crystal	symmetry	method	elastic Debye temperature [K]
CrN6Ti4W	C2/m	PET-OMat-S (machine-learned potential)	618.2
PdPtSi	Pm	PET-OMat-S (machine-learned potential)	271.3
Bi2FeO6Ru	R3	PET-OMat-S (machine-learned potential)	281.1
Cu2InGaSe4	I-42m	PET-MAD-S 1.6 (machine-learned potential)	243.6
Al4As3O16P	I-4	MACE-MPA-0+D3(BJ) (machine-learned potential)	341.9
AgAl4Ni3	R-3m	SevenNet-0 (machine-learned potential)	352.9
ordered Mg0.75Cd0.25O	Pm-3m	PET-MAD-S 1.6 (machine-learned potential)	661.2
Al2GaO6Sc	Cm	SevenNet-l3i5 (machine-learned potential)	487.2
Ni3Tc	Pm-3m	DFT (PBEsol)	444.9
N6NbW2Zr3	Cm	MACE-MPA-0 (machine-learned potential)	470.5
AlAs3In5N2Sb	P1	PET-MAD-S 1.6 (machine-learned potential)	269.8
Zn2SeTe	P3m1	DFT (PBE)	234.7